First-principles data

formula & space group & system & functional & remark & result \\
\hline
P63mc ZnO containing 1.2×10²¹ cm⁻³ of Sc_Zn substitutional defects (2.78% of Zn sites) & - & periodic charge-neutral doping, pristine r2SCAN lattice constants, SOC not included & HSE06 on r2SCAN geometries & not checked against measurements & v_doped/v_undoped (band velocity at the Fermi surface, supercell folding corrected) 1.01; spectral weight retained by the unfolded band at EF 99 %; fraction of the band's weight on scandium at the Fermi surface 1.0 %; projected weight of the undoped band on the atom to be replaced, at the Fermi surface 1.3 % \\
reaction Ru(acac)3* → Ru(acac)2* + acac* on Ru(0001) precovered with 1.3 acac per nm² & - & 1.59 nm² cell, acac: acetylacetonate & r2SCAN+rVV10//rev-vdW-DF2 & the same calculation in rev-vdW-DF2 missed its lab check on clean surfaces' barriers; the barrier may be too high, as the path starts above the reactants' lowest state; DFT didn't follow the whole path & transition-state energy relative to the adsorbed reactant 0.82 eV \\
low-density a-InGaZnO4 (ρ = 5.24 g/cm³) & - & O atom (bonded to 1 In and 2 Ga; 3.02 Å from the defect) at interstitial H (charge -1; as H on metal; nearest metals In at 1.8 Å, In at 1.9 Å, Zn at 2.6 Å, Ga at 2.8 Å and In at 3.4 Å) & HSE06 on r2SCAN geometries & such values missed their lab check; a learned potential made the glass; usually not the lowest form at this charge; includes a lasting rearrangement of the glass & ¹⁷O QCC (C_Q) 4.85 MHz \\
pristine molybdenum (110) substrate & - & C atom (bonded to 3 H and C) of intact adsorbed EtSH, adsorbed at an areal density of 0.89/nm² & r2SCAN+rVV10 & at best metastable, as a reacted form is lower & d(C–H) 1.09 angstrom; bonded C–C distance 1.51 angstrom; z − z(top heavy atom of the adsorbate-free surface) 4.0 angstrom \\
a-In–Ga–Zn–O with cation ratio In:Ga:Zn = 10:1:1 & - & In atom (neighbours O at 2.10, 2.10, 2.10 and 2.10 Å; nearest metal Ga at 3.26 Å; 3.96 Å from the defect) at an O vacancy holding one H (charge 0; as H on metal; the missing O was bonded to 3 In; nearest metals In at 2.1 Å, In at 2.1 Å, In at 3.1 Å, In at 3.7 Å and Ga at 3.7 Å) & HSE06 on r2SCAN geometries & a learned potential made the glass; it may ionize in a larger cell; this form is never the stable one in HSE06 & l = 0 component of the spin population in the atom's PAW augmentation sphere 0.006 electrons; atomic p spin population (PAW sphere) 0.001 electrons; d component of the site-projected spin magnetisation (PAW sphere) 0.000 electrons \\
methylated amorphous SiO2 with 2.8 × 10¹⁴ Si-CH3/cm² and 1.4 × 10¹⁴ OH/cm² (SiOCH model) & - & tetrakis(dimethylamido)hafnium adsorbed on a full inhibitor layer of butylphosphonic acid (bound by BuPO3H2 + OH* → PC4H10O3* + H2O; 0.7 per nm²), supercell area of 1.45 nm² & r2SCAN+rVV10 & not checked against measurements; one patch of a glass that a learned potential made; the slab may have a lower form & molecular adsorption energy (negative if bound) -0.78 eV \\
free-standing (100) film of 6 cation layers cut from body-centred tetragonal (P42/mnm) GaN & - & Miller indices referred to a 5.5 × 5.5 × 3.2 Å cell, 2×1 surface cell, 2 H2O adsorbed per 35 Å² cell on each surface & r2SCAN+rVV10 & not checked against measurements & average Bader charge per cation in cation layer 1 from each surface, both sides averaged 1.69 e; average Bader charge per cation in cation layer 2 from each surface, both sides averaged 1.63 e; average Bader charge per cation in cation layer 3 from each surface, both sides averaged 1.63 e \\
(100) surface of Si0.5Ge0.5 in the 2×1 reconstruction with one F at each end of every dimer & - & etch step (*Si)2SiF2 → the surface without it + SiF2(g) (SiF2 leaving; once the site has reacted with 1 F2), Si site, nearest neighbors before the step: F 1.59 Å, F 1.59 Å, Si 2.34 Å, Si 2.34 Å, bond broken: 2.34 Å, cell area: 1.22 nm² & r2SCAN+rVV10 & one random arrangement of the alloy & dipole moment change Δμz per cell (z pointing out of the surface, after minus before the step, any volatile product removed) 0.05 e Å \\
the reaction CCCC* → CCC* + C* on Al/Co-terminated CoAl(110) & - & - & optB88-vdW//rev-vdW-DF2 & the same calculation in rev-vdW-DF2 missed its lab check & transition-state energy relative to the adsorbed reactant 1.58 eV \\
Zr4Al3 & P6/mmm & point defect Al_Zr, Zr 2e site & RPBE + defect scattering theory & not checked against measurements & average residual resistivity per at.% over crystal directions, dilute limit 20.5 μΩ cm per at.% \\
Rh & Fm-3m & Sn_Rh–V_Rh pair, ground-state configuration along the migration path & DFT (PBEsol) & this method missed its lab check & trace of the relaxation volume tensor 0.6 Å³ \\
monoclinic (P21/c) ZrO2 with Y on 6.25% of the cation sites and Nb on 6.25% of the cation sites & - & clamped to the polar phase's (001) plane at 0% biaxial strain, in its own lowest orientation, one quasi-random Zr28Y2Nb2O64 cell & r2SCAN+rVV10 & not checked against measurements & relative energy with respect to the ferroelectric Pca2_1 film -23.9 meV per formula unit \\